Simulation summary

[r²SCAN] V_O with 2 added H near the a-HfO2/a-SiO2 interface, depth in a-SiO2 = 0.8 Å, relative to interface 1 (remark: one site in one model; the same calculation in HSE06 missed its lab check): thermodynamic charge-state transition energy (+2/0) measured from the valence band top of amorphous HfO2 = 2.22 eV